Computed values

GGA-PBEsol gives the solute element In at the (111)-oriented free surface of Cu (copper) (space group Fm-3m, cubic) (stepped (557) without reconstruction, close-packed A step with fourfold microfacet, 12.4 Å terrace width, 7.6 Å of step per In) (remark: not checked against measurements; sensitive to the k-mesh) a binding energy to the step (from its best terrace site to its best step site, positive if it gathers at steps) of 0.13 eV, a change in the step energy per length (on moving the In from the terrace to the step) of -17 meV/Å, a log10 of the ratio of its best step site's occupancy to its best terrace site's (dilute Boltzmann estimate at 25 °C) of 2.2, a log10 of the ratio of its best step site's occupancy to its best terrace site's (dilute Boltzmann estimate at 200 °C) of 1.4 and a log10 of the ratio of its best step site's occupancy to its best terrace site's (dilute Boltzmann estimate at 400 °C) of 1.0.